Calculated properties

hydroxylated monoclinic HfO2(-111), with 2.3 terminal OH and 2.3 bridging OH per nm², C atom (bonded to 3 H and C; one of 3 alike) of intact adsorbed tBuOH, coverage 0.76 per nm² by r2SCAN+rVV10 => internuclear distance of the carbon-hydrogen bond 1.09 Å, bond length d(C-C) 1.53 Å, height along the surface normal, measured from the adsorbate-free slab's topmost heavy atom 1.8 Å
amorphous SiO2 with 4.1 OH groups/nm², C atom (bonded to 3 H and C; one of 8 alike) of intact adsorbed Hf(OiPr)4, at a coverage of 0.34/nm² by r2SCAN+rVV10 (remark: one small patch, and a learned potential made the glass; the surface is metastable, as it has a lower form; at best metastable, as a reacted form is lower) => internuclear distance of the carbon-hydrogen bond 1.09 Å, bond length d(C-C) 1.52 Å, height along the surface normal, measured from the adsorbate-free slab's topmost heavy atom 2.4 Å
bare Si(111), with adatoms and rest atoms (2×2), C atom (in C2H5S; bonded to 3 H and C) of reacted EtSH (split into C2H5S (on Si) and H (on Si)), coverage 0.65 per nm² by r2SCAN+rVV10 (remark: the real surface's full reconstruction is left out; other products may be lower) => internuclear distance of the carbon-hydrogen bond 1.09 Å, bond length d(C-C) 1.52 Å, height along the surface normal, measured from the adsorbate-free slab's topmost heavy atom 2.7 Å
amorphous Si3N4 with areal densities of 4.3 × 10¹⁴ NH2/cm² and 4.3 × 10¹⁴ NH/cm², C atom (in a molecule with no bond to the surface; bonded to 3 H and Si; one of 2 alike) of intact adsorbed SiMe2(NMe2)2, at a coverage of 0.86/nm² by r2SCAN+rVV10 (remark: one small patch, and a learned potential made the glass; the surface is metastable, as it has a lower form) => internuclear distance of the carbon-hydrogen bond 1.09 Å, internuclear distance of the carbon-silicon bond 1.87 Å, height along the surface normal, measured from the adsorbate-free slab's topmost heavy atom 4.0 Å
clean CoSi2(111) surface with Si–Co–Si trilayer termination, C atom (bonded to H and 2 C; one of 4 alike) of intact adsorbed benzotriazole, at a coverage of 0.91/nm² by r2SCAN+rVV10 => internuclear distance of the carbon-hydrogen bond 1.08 Å, bond length d(C-C) 1.39 Å, height along the surface normal, measured from the adsorbate-free slab's topmost heavy atom 3.7 Å
w-AlN, H–C complex (H_i–C_N), defect charge +1, Cs point symmetry by RPBE at r2SCAN's lattice => C–H bond length at the defect 1.109 Å
clean rutile TiO2(110), C atom (in C5HF6O2; bonded to H and 2 C) of reacted hexafluoroacetylacetone (enol) (split into C5HF6O2 (on Ti) and H (on O)), at a coverage of 0.87/nm² by r2SCAN+rVV10 (remark: other products may be lower) => internuclear distance of the carbon-hydrogen bond 1.08 Å, bond length d(C-C) 1.39 Å, height along the surface normal, measured from the adsorbate-free slab's topmost heavy atom 2.2 Å
hydroxylated α-Al2O3(0001), with 15.3 bridging OH per nm², C atom (bonded to H, 2 C and Mg; one of 2 alike) of intact adsorbed Mg(EtCp)2, coverage 0.73 per nm² by r2SCAN+rVV10 (remark: partly dissociated, with a bond stretched by over 18%) => internuclear distance of the carbon-hydrogen bond 1.09 Å, bond length d(C-C) 1.43 Å, internuclear distance of the carbon-magnesium bond 2.39 Å, height along the surface normal, measured from the adsorbate-free slab's topmost heavy atom 3.0 Å